GAM predicts that Cs2Sn2O3 (R-3m) (remark: doubtful) has an average high-frequency dielectric constant of 4.497 and a n∞ (orientational average) of 2.121.

DFT-HSE06 predicts that SrPdAu4 (P-6m2) has a computed bandgap of 0.00 eV.

HSE03 gives MnAlH6 (R-3) (remark: doubtful: it relaxed to a cell whose proportions differ from the given one's by over 8%) an average volume per atom of 10.0 Å3/atom.

DFT-r2SCAN gives Al2B2P3As (P3m1) a lattice parameter a of 3.547 angstrom, a cell length c of 12.10 angstrom, a density of 3.067 g/cm3, a mean nearest-neighbor separation of 2.127 angstrom, a minimum first-shell coordination distance d_min of B of 1.985 angstrom and a longest center-to-vertex distance in the B coordination polyhedron of 2.144 angstrom.

DFT-PBEsol predicts that Sc6Tl2InS3 (C2/m) has a lowest q = 0 optical phonon frequency ν_opt (minus sign if imaginary) of 57.43 cm⁻¹.

DFT-HSE06 gives Zn2Ge (Fm-3m) an enthalpy of formation of 0.06 eV atom⁻¹.

r²SCAN0 gives cassiterite (SnO2) (-1.2% biaxial strain parallel to (100)) a computed bandgap of 4.53 eV. As measured, unstrained SnO2 (P42/mnm) has a band gap of 3.6 eV (bulk).

BEEF-vdW predicts that TiSiO4 (P2/c) has an enthalpy of formation of -2.79 eV atom⁻¹.

r²SCAN+D3(BJ) gives Rh2CdCu3 (Cmmm) a computed bandgap of 0.00 eV.

PET-OMat-S (machine-learned potential) gives ordered In0.5Ga0.5S (Pmn21) (remark: doubtful: it relaxed to a cell whose proportions differ from the given one's by over 8%) a lowest q = 0 optical phonon frequency ν_opt (minus sign if imaginary) of 50.61 cm⁻¹, a Tr(κL)/3 at 300 K of 6.663 W m-1 K-1 and an average κL at 300 K (isotopically pure) of 6.693 W m-1 K-1.

PET-OMat-S (machine-learned potential) predicts that Pd6InSn (Fm-3m) has a longitudinal sound speed in the polycrystalline material of 4.291 km/s, a S-wave velocity of the polycrystalline material of 2.038 km/s and a Debye temperature ΘD from the average sound velocity of 268.3 K.

DD-RSH-CAM predicts that ScBi2SbS6 (P1) (under uniaxial strain of -1.2% in the [001] direction) has a computed bandgap of 2.39 eV.

revTPSS predicts that ScLu2AlO6 (C2/m) (in the unit cell of ScIn2AlO6) has a computed bandgap of 3.90 eV.

PET-OMat-S (machine-learned potential) gives RbBaSb (P63/mmc) an elastic constant C44 of 9.77 GPa, a Poisson's ratio (Voigt–Reuss–Hill average) of 0.384, a longitudinal sound speed in the polycrystalline material of 2.457 km/s, a S-wave velocity of the polycrystalline material of 1.065 km/s and a Debye temperature ΘD from the average sound velocity of 102.4 K.

PET-OMAD-S (machine-learned potential) predicts that GaPS2TeSe (P1) has an average volume per atom of 25.3 Å3/atom.

DFT-r2SCAN predicts that ZnTiO3 (Cmc21) (uniaxial [010] strain of +3%, laterally clamped) has an average high-frequency dielectric constant of 5.408 and a n∞ (orientational average) of 2.325.